Simulation summary

| compound | symmetry | system | functional | remark | result |
|---|---|---|---|---|---|
| tetragonal NbAs(001)/L21 Co2FeAl(111) | - | - | r²SCAN+rVV10 | the work of separation and contact potential missed their lab checks | interface separation energy 3.07 J m-2; Φ(NbAs) − Φ(Co2FeAl) 0.41 eV |
| tetragonal intermetallic Sc4Co3Au | P4/mmm, tetragonal | - | DFT (r2SCAN) | - | magnitude of the Au quadrupole coupling constant 13.8 MHz; highest nuclear quadrupole resonance frequency of gold 6.88 MHz |
| monoclinic yttrium iridium oxide YIrO5 | C2/c, monoclinic | (110) face, terminated by a half layer of O, with O and O beneath and, on the other side, terminated by a half layer of O, with O, O and Y beneath | DFT (r2SCAN) | - | mean surface energy γ 0.87 J m-2; mean direction-averaged surface stress (tensile positive) -0.4 N/m |
| cubic intermetallic NbVMn4 | F-43m, cubic | - | DFT (r2SCAN) | - | paramagnetic Curie temperature θ_p -2160 K |
| rhombohedral intermetallic Y2Fe15Co2 | R-3m, rhombohedral | - | r²SCAN with spin–orbit coupling | - | Y orbital magnetic moment (spin quantization axis along c) -0.008 Bohr magnetons; m_orb(Y) for M ∥ a -0.007 Bohr magnetons |
| tetragonal TeO2(101)/tetragonal HgCdTe2(001) [zincblende (100)] | - | - | r²SCAN+rVV10 | - | interfacial dipole -0.01 eV |
| chalcostibite-type CuSbSe2 | - | - | r²SCAN with spin–orbit coupling | The undoped crystal's own electrons and holes change the coefficient by 10 μV/K or more up to 10¹⁸ per cm³ at 600 K and up to 10²⁰ at 900 K, and the second set's often at heavier doping and lower temperature too. Those values, of which some even have their sign reversed, hang on the gap, and on giving electrons and holes the same relaxation time. r2SCAN usually makes a gap too narrow | Seebeck coefficient at zero doping and T = 300 K -743 μV K⁻¹ |
| monoclinic barium silver bismuth telluride BaAgBiTe3 | P21/m, monoclinic | - | r²SCAN with spin–orbit coupling | The undoped crystal's own electrons and holes change the coefficient by 10 μV/K or more up to 10¹⁸ per cm³ at 300 K, up to 10¹⁹ at 600 K and up to 10²⁰ at 900 K, and the second set's often at heavier doping and lower temperature too. Those values, of which some even have their sign reversed, hang on the gap, and on giving electrons and holes the same relaxation time. r2SCAN usually makes a gap too narrow. HSE06 gives these bands a gap of 0.54 eV | S (undoped, third-best conducting axis, 600 K) -14 μV K⁻¹ |
| hexagonal intermetallic Sr2CaAu6 | P6/mmm, hexagonal | 197Au Mössbauer spectrum | DFT (r2SCAN) | - | electric quadrupole splitting at the gold nucleus 2.76 mm/s; electric field gradient (EFG) V_zz at gold nuclei 26.0 ×10²¹ V/m²; Au quadrupolar asymmetry parameter η_Q 0.14 |
| tetragonal intermetallic V3Pt5 | P4/mmm, tetragonal | - | DFT (r2SCAN) | - | magnetic moment per atom 0.00 μB per atom |
| BaOsH9 | P63/mmc | - | DFT (r2SCAN) | - | magnitude of the Os quadrupole coupling constant 45.7 MHz; highest nuclear quadrupole resonance frequency of osmium 22.9 MHz |
| cubic strontium yttrium oxide SrY2O4 | Fd-3m, cubic | N_O, in the growth that favours it most | r²SCAN with HSE06 band edges | - | ΔE_f(q = +2) with the Fermi energy at the VBM -0.16 eV |
| monoclinic Ir2Sr2Si2B | C2/m, monoclinic | 193Ir Mössbauer spectrum | DFT (r2SCAN) | - | electric quadrupole splitting at the iridium nucleus 1.00 mm/s; electric field gradient (EFG) V_zz at iridium nuclei 6.43 ×10²¹ V/m²; Ir quadrupolar asymmetry parameter η_Q 0.19 |
| orthorhombic magnesium iron oxide MgFe2O4 | Cmcm, orthorhombic | - | r²SCAN with spin–orbit coupling | - | m_orb(Fe) for M ∥ a 0.017 Bohr magnetons; Fe orbital moment for magnetization along the b axis 0.016 Bohr magnetons |
| orthorhombic calcium gold nitride Ca3AuN | Pnma, orthorhombic | 197Au Mössbauer spectrum | DFT (r2SCAN) | - | electric quadrupole splitting at the gold nucleus 0.37 mm/s; electric field gradient (EFG) V_zz at gold nuclei 3.11 ×10²¹ V/m²; Au quadrupolar asymmetry parameter η_Q 0.86 |
| monoclinic manganese gold iodide Mn2AuI8 | C2/m, monoclinic | - | r²SCAN+U+rVV10 | - | magnitude of the Au quadrupole coupling constant 154 MHz; highest nuclear quadrupole resonance frequency of gold 77.4 MHz |
| tetragonal iron iridium indium silicide Fe4Ir2InSi | P-4m2, tetragonal | - | DFT (r2SCAN) | - | electric field gradient (EFG) V_zz at silicon nuclei -0.11 ×10²¹ V/m² |
| monoclinic MnAsF2 | P21/m, monoclinic | - | r²SCAN+U+rVV10 | - | maximum sphere-projected spin moment 4.26 Bohr magnetons |
| tetragonal aluminum chromium sulfide Al2CrS4 | I-4, tetragonal | - | DFT (r2SCAN) | - | rms vibrational amplitude of aluminum along a single axis at T = 0 K 0.053 Å; rms vibrational amplitude of chromium along a single axis at T = 0 K 0.054 Å; rms vibrational amplitude of sulfur along a single axis at T = 0 K 0.055 Å |
| Sr2MnPt3Sb4 | P-4m2 | - | r²SCAN with spin–orbit coupling | - | Mn orbital magnetic moment (spin quantization axis along c) 0.010 Bohr magnetons; m_orb(Mn) for M ∥ a 0.026 Bohr magnetons |
| orthorhombic intermetallic Zr3Au2Zn9 | Immm, orthorhombic | 197Au Mössbauer spectrum | DFT (r2SCAN) | - | electric quadrupole splitting at the gold nucleus -1.52 mm/s; electric field gradient (EFG) V_zz at gold nuclei -14.3 ×10²¹ V/m²; Au quadrupolar asymmetry parameter η_Q 0.16 |
| hexagonal intermetallic Y2Fe3Rh | P63/mmc, hexagonal | - | r²SCAN with spin–orbit coupling | - | Fe orbital magnetic moment (spin quantization axis along c) 0.053 Bohr magnetons; Rh orbital magnetic moment (spin quantization axis along c) 0.046 Bohr magnetons; m_orb(Y) for M ∥ a -0.007 Bohr magnetons; m_orb(Fe) for M ∥ a 0.058 Bohr magnetons; m_orb(Rh) for M ∥ a 0.041 Bohr magnetons |
| trigonal sodium silver indium chloride NaAgInCl6 | P312, trigonal | - | hybrid DFT (HSE06) | - | computed bandgap energy 0.44 eV |
| trigonal CaZn2As2(0001) deposited on rhombohedral CrGeTe3(0001) | - | - | r²SCAN+rVV10 with HSE06 band edges | - | valence-band edge of CaZn2As2 above that of CrGeTe3 0.30 eV; conduction-band edge of CaZn2As2 above that of CrGeTe3 0.96 eV |
| monoclinic Ga2Cu2TeS3 | C2, monoclinic | - | GW (G₀W₀@r²SCAN) | - | computed E_g^dir 1.76 eV; computed SOC-corrected band gap 1.75 eV; computed lowest direct bandgap including spin-orbit interaction 1.75 eV |
| rhombohedral intermetallic Nb2VFe3 | R-3m, rhombohedral | - | r²SCAN with spin–orbit coupling | - | magnetocrystalline anisotropy energy per unit volume -0.87 MJ/m³; magneto-crystalline anisotropy energy E_MCA -0.15 meV per magnetic atom |
| monoclinic AuCuSeS3 | P21/m, monoclinic | 197Au Mössbauer spectrum | DFT (r2SCAN) | - | electric quadrupole splitting at the gold nucleus 2.36 mm/s; electric field gradient (EFG) V_zz at gold nuclei 22.2 ×10²¹ V/m²; Au quadrupolar asymmetry parameter η_Q 0.13 |
| O71.43Ta28.57 glass | - | Ni_Ta, mean over sites | hybrid DFT (HSE06) | this method missed its lab check; a learned potential made the glass | vertical transition level (-2 → -1) relative to the valence band maximum 0.41 eV; vertical defect level below E_c, charge state -2 to -1 4.44 eV; vertical transition level (-2 → -3) relative to the valence band maximum 3.42 eV; vertical defect level below E_c, charge state -2 to -3 1.46 eV; vertical transition level (-3 → -2) relative to the valence band maximum 0.96 eV; vertical defect level below E_c, charge state -3 to -2 3.92 eV |
| chalcopyrite CdSiAs2 | I-42d | Si on As's site | hybrid DFT (HSE06) | - | transition level ε(0/−) measured from the VBM 0.35 eV; transition level ε(0/−) measured down from the CBM 1.08 eV |
| Na2Hg2OsO6 | C2/m | - | DFT (r2SCAN) | - | magnitude of the Hg quadrupole coupling constant 674 MHz; highest nuclear quadrupole resonance frequency of mercury 337 MHz; electric field gradient (EFG) V_zz at osmium nuclei -26.0 ×10²¹ V/m²; Os quadrupolar asymmetry parameter η_Q 0.20; magnitude of the Os quadrupole coupling constant 541 MHz; highest nuclear quadrupole resonance frequency of osmium 272 MHz |
| orthorhombic barium indium gallium oxide Ba2InGaO5 | Imma, orthorhombic | La_Ba, in the growth that favours it most | r²SCAN with HSE06 band edges | further charges may be stable | energy of defect formation with the Fermi level at the gap centre -0.25 eV |
| monoclinic AuAg2AsTe4 | P2/m, monoclinic | 197Au Mössbauer spectrum | r²SCAN+rVV10 | - | electric quadrupole splitting at the gold nucleus 1.73 mm/s; electric field gradient (EFG) V_zz at gold nuclei 16.0 ×10²¹ V/m²; Au quadrupolar asymmetry parameter η_Q 0.35 |